K2OsBr6 (C2/m, no. 12), (110) facet, 17.6 Å thick film
functional: GGA-PBEsol
magnetic moment: 0.22 Bohr magnetons per atom

NiSiSe, (100)-oriented film, ~8 Å thick
functional: r²SCAN
CBM depth below vacuum: 4.67 eV

Mg3Zn3S4Se2 (Cm, no. 8)
functional: r2SCAN0
computed maximum gap around the Fermi energy: 4.354 eV
computed HOMO-LUMO gap: 4.354 eV

ZrTi2NiSi4 (Pm, no. 6)
functional: GGA-PBEsol
E_form: -0.66 eV per atom

SrSnO3 (Imma, no. 74), substitutional Si impurity at the O site (3-fold site), 1 in every 18 substituted
functional: r²SCAN
energy of substitution: 8.56 eV

NiCu7 (P2/m, no. 10)
functional: r²SCAN
length of lattice vector a: 4.344 angstrom
unit-cell edge length b: 2.528 angstrom
c lattice constant: 8.351 angstrom

Mg6RhBi2 (P-62m, no. 189)
functional: r²SCAN
remark: doubtful
DOS within ~0.2 eV of EF: 0.249 states/eV per atom

In3Ga2As5 (C2, no. 5), (100) facet, 18.7 Å thick film
functional: r²SCAN
CBM depth below vacuum: 3.65 eV

In3GaAl2Sb6 (P2, no. 3)
functional: GGA-PBEsol
computed HOMO-LUMO gap: 0.192 eV

Ga4AlP4As (I-4m2), neutral Ga interstitial, 50-atom cell, from the pure elements
functional: rSCAN
remark: doubtful: it includes the strain energy of another functional's geometry
E_f: 3.93 eV

Ca3SnSe4 (P4/mmm, no. 123), (110) facet, 11.8 Å thick film
functional: HSE
CBM depth below vacuum: 2.47 eV

WMn2Pt9 (P4/mmm, no. 123), neutral interstitial H atom, supercell of 24 atoms
functional: r²SCAN
DOS within ~0.4 eV of EF: 0.569 states/eV per atom
spin polarization near EF: 13.87 %
total magnetization of the cell: 20.34 μ_B
maximum spin magnetic moment on a single atom: 4.161 μ_B

MgScPd4Ga2 (R-3m, no. 166), (10-10) facet, 6.4 Å thick film
functional: GGA-PBEsol
workfunction: 3.90 eV

TaWMo2 (P4/mmm, no. 123), neutral W-on-Mo antisite, 32 atoms per supercell, pure elements as reference
functional: HSE
remark: doubtful: it includes the strain energy of another functional's geometry
E_f: 0.12 eV

Ni7As2Te (I4/mmm), (100) surface, 7.6 Å film
functional: DFT-LDA
workfunction: 4.79 eV

BaNiSn (P213, no. 198)
functional: GGA-PBEsol
V/N: 26.8 Å^3/atom

Pb3CdS2Te2 (Pm), Na substituting for Cd, 1 in 4
functional: r²SCAN
length of lattice vector a: 7.559 angstrom
unit-cell edge length b: 4.347 angstrom
c lattice constant: 7.532 angstrom
average distance from the dopant site to its 3 nearest neighbors: 2.995 angstrom
ΔV/V (per-atom volumes): -0.266 %

ZrSn4S4Se6 (P3m1, no. 156), neutral S vacancy defect (site 3 of 4), supercell of 45 atoms
functional: DD-r2SCANH
computed maximum gap around the Fermi energy: 1.361 eV
computed HOMO-LUMO gap: 1.361 eV

D0c Pt3Al, substitutional W impurity at the Pt site (site 1 of 2), 1 in every 24 substituted
functional: r²SCAN
DOS within ~0.4 eV of EF: 0.486 states/eV per atom

Sn3Se3S (P21/m), sheet, 2 layers
functional: r2SCAN+rVV10
cleavage energy: 0.52 J/m²

Ag2HgSI2 (Cmc21, no. 36)
functional: PET-OMat-S (machine-learned potential)
B0: 20 GPa

Pb4SnSeTe4 (R-3m), Ga substituting for Sn, 1 in 4
functional: r2SCAN+rVV10
energy of substitution: 0.56 eV

LaVO3, (100)-oriented film, ~8 Å thick
functional: GGA-PBEsol
remark: not the ground state
DOS within ~0.2 eV of EF: 0.502 states/eV per atom
spin polarization near EF: 99.25 %
maximum spin magnetic moment on a single atom: 1.493 μ_B

Y3C (Immm, no. 71), (010) facet, 5.0 Å thick film
functional: r²SCAN
surface energy: 0.86 J/m²